First-principles data

1. amorphous In-Ga-Zn oxide (In:Ga:Zn = 2:3:1), In atom (neighbours O at 2.04, 2.12, 2.12, 2.19 and 2.19 Å; nearest metal Ga at 3.17 Å; 1.83 Å from the defect) at an O vacancy (charge +2; the missing O was bonded to 2 In and 2 Zn; nearest metals In at 1.8 Å, Zn at 2.0 Å, Zn at 2.3 Å, In at 3.0 Å and Ga at 3.3 Å): HSE06 ΔSCF on r2SCAN geometries (remark: not checked against measurements; a learned potential made the glass; without the cell's charged background, about 0.2 eV higher per unit of positive charge) ΔE_B(In 3d) with respect to the pristine-film In average -0.26 eV